| Compound | Space group | Functional | Remark | Magnetic moment [μB per atom] |
|---|---|---|---|---|
| alpha-VIr | Cmmm | PBE+D3 | - | 0.00 |
| rock-salt VO | Fm-3m | HSE06 hybrid DFT | in its own antiferromagnetic order | 0.00 |
| chalcopyrite MnGeAs2 | - | BLYP | in its own antiferromagnetic order | 0.00 |
| chalcopyrite AgFeSe2 | - | optB88-vdW | in its own antiferromagnetic order | 0.00 |
| monoclinic Ca4GdO(BO3)3 | Cm | PBE0 | in its own antiferromagnetic order | 0.00 |
| full-Heusler Ni2TiSn | - | DFT (PBE) | - | 0.00 |
| θ-Fe4Al13 | C2/m | RPBE | - | 0.00 |
| cubic CeIn3 | Pm-3m | r2SCAN meta-GGA | in its own antiferromagnetic order | 0.00 |
| LaV2Al20 | Fd-3m | LAK | - | 0.00 |
| A15 Ti3Ir | - | revTPSS | - | 0.00 |
| rhombohedral Cr2(SO4)3 | R-3 | vdW-DF3-opt2 | in its own antiferromagnetic order | 0.00 |
| orthorhombic CrOCl | Pmmn | BLYP | it relaxed far from the starting structure; in its own antiferromagnetic order | 0.00 |